Simulation summary

At the PBEsol level, a supported Au_6 cluster on NH₂- and NH-covered β-Si₃N₄(101̄0) (4.5 and 4.5 per nm², respectively) (minimum-energy configuration found, non-reacted with the surface) (remark: the same calculation in r2SCAN+rVV10 missed its lab check) shows an E/atom above the bulk metal of 1.01 eV, an average binding energy per atom of the supported cluster, free-atom reference (positive = bound) of 2.72 eV, a fragmentation energy, N → 4 + 2 atoms, both fragments adsorbed of 0.38 eV and a fragmentation energy, N → 3 + 3 atoms, both fragments adsorbed of 1.68 eV.

At the RPBE level, a 2-atom palladium cluster on oxygen-covered Mo(110) (1/2 monolayer, three-fold hollows, 2×1) (energetically lowest form found, including reactive binding to the surface) (remark: the same calculation in r2SCAN+rVV10 missed its lab check; may include a change of the surface itself; it reacts with the surface, and a lower structure may well be missing; this method wrongly makes the bulk metal magnetic) shows an E/atom above the bulk metal of 0.08 eV.

At the RPBE level, a 4-atom Pd cluster on TiN(111), with a full layer of F in the places of the next N (lowest form found, unreacted with the surface) (remark: the same calculation in r2SCAN+rVV10 missed its lab check; rests on an intact structure that is metastable against reacting with the surface; this method wrongly makes the bulk metal magnetic; an idealized termination) shows an E/atom above the bulk metal of 1.66 eV.

At the PBEsol level, a cluster of 6 Au atoms on α-cristobalite SiO₂(101) terminated by 2.4 OSi(CH3)3 and 2.4 OH groups per square nanometer (minimum-energy configuration found, non-reacted with the surface) (remark: the same calculation in r2SCAN+rVV10 missed its lab check; may include a change of the surface itself; an atom lies within the surface) shows an E/atom above the bulk metal of 1.39 eV, an average binding energy per atom of the supported cluster, free-atom reference (positive = bound) of 2.35 eV, a fragmentation energy, N → 4 + 2 atoms, both fragments adsorbed of 1.37 eV and a fragmentation energy, N → 3 + 3 atoms, both fragments adsorbed of 3.15 eV.

According to PBEsol, a 2-atom Pd cluster on the bare, p(2×2)-reconstructed Si(100) surface with buckled dimers (minimum-energy configuration found, non-reacted with the surface) (remark: the same calculation in r2SCAN+rVV10 missed its lab check; an atom lies within the surface) has an E/atom above the bulk metal of -0.14 eV and an average binding energy per atom of the supported cluster, free-atom reference (positive = bound) of 4.58 eV.

At the RPBE level, palladium cluster containing 3 atoms, supported on silver(111) (minimum-energy configuration found, non-reacted with the surface) (remark: the same calculation in r2SCAN+rVV10 missed its lab check; this method wrongly makes the bulk metal magnetic) shows an E/atom above the bulk metal of 0.74 eV.

At the PBEsol level, a 4-atom gold cluster supported on monolayer SnS₂ in the 1T phase (minimum-energy configuration found, non-reacted with the surface) (remark: the same calculation in r2SCAN+rVV10 missed its lab check) shows an E/atom above the bulk metal of 1.30 eV, an average binding energy per atom of the supported cluster, free-atom reference (positive = bound) of 2.43 eV and a fragmentation energy, N → 2 + 2 atoms, both fragments adsorbed of 1.20 eV.

At the PBEsol level, a 6-atom Fe cluster on a free monolayer of MoS2, with one top S in 16 missing (lowest form found, unreacted with the surface) (remark: the same calculation in r2SCAN+rVV10 missed its lab check) shows an E/atom above the bulk metal of 1.46 eV and an average binding energy per atom of the supported cluster, free-atom reference (positive = bound) of 4.19 eV.